{"formula": "CrW2", "sg": "I4/mmm", "case": "(001) slab, 13.7 Å thick layer", "xc": "HSEsol", "workfunction [eV]": 4.32}
{"formula": "Al2CaTe4", "case": "film, in (100) orientation,, thickness t ≈ 12 Å (ordered-cell indices), S substitution at the outermost Te sites", "xc": "r2SCAN meta-GGA", "ionization potential [eV]": 6.08}